Computed values

hydroxylated (101) face of α-cristobalite SiO₂ with 4.9 OH nm⁻² present as single silanols, band of the O-H stretch of hydrogen-bonded OH bonded to Si (the lower in wavenumber of 2 such; one mode per cell) at the reacting site before the step Zr-O-H* + HfCl4 → Zr-O-HfCl3* + HCl (earlier: ZrCl4 binds at O-H and loses Cl as HCl, then H2O replaces the grafted group's Cl with OH, releasing HCl (three times)), 1.6 nm² cell
functional: GGA-PBEsol
remark: not checked against measurements; rough, from few k-points
infrared intensity (per cell, summed over both in-plane directions): 2600 km/mol

Si(110) surface with all other sites capped by H, band of the Si-Si stretch of SiH3 bonded to Si (mixed with the motion of the slab's own bonds; one mode per cell) at the reacting site after the step Si2H6(g) → SiH3* + SiH3* (at two bonded surface atoms (bare Si and bare Ge)), 1.3 nm² cell
functional: GGA-PBEsol
remark: not checked against measurements; the product may have lower forms; less sure, as it couples to atoms that were held
infrared intensity (per cell, field normal to the surface): 0.0 km/mol